Measurements on AlAs (F-43m) find an electron affinity of 3.5 eV (300 K). We ran WC on a wurtzite aluminum arsenide(11-20) slab (4.0 Å film) and found that its electron affinity is 3.62 eV.
When a hexagonal aluminum monoxycarbide(11-20) slab (P-6m2) (6.9 Å film) is calculated with DFT (PBEsol), the electron affinity is 3.00 eV.
We ran DFT (PBEsol) on a trigonal Ga3AlSb4(11-20) slab (P3m1) (8.6 Å film) and found that its electron affinity is 3.97 eV.
When a 2D form of monoclinic As2Sb2Se3Te3 (Cm) (2 layers) is calculated with PBE+D3(BJ) (remark: doubtful), the electron affinity is 4.19 eV.